DFT results

Compound	System	Method	Remark	Initial-state contribution to the In 1s binding energy shift from the average over In atoms in the defect-free film [eV]	In 1s BE shift (initial state only, same atom, defective minus pristine) [eV]
am-InGaZnO₄	In atom (bonded to 5 O; 2.76 Å from the defect) at an O vacancy holding one H (charge -1; as H on metal; the missing O was bonded to 2 In and 1 Ga; nearest metals Ga at 2.1 Å, Ga at 2.3 Å, In at 2.6 Å, In at 2.8 Å and In at 3.5 Å)	r2SCAN	not checked against measurements; a learned potential made the glass; it may ionize in a larger cell; metals trap two of the electrons, and in HSE06 such forms are almost never as stable as charge +1; without the cell's charged background, about 0.2 eV higher per unit of positive charge; with the core hole its sign may differ	0.04	0.12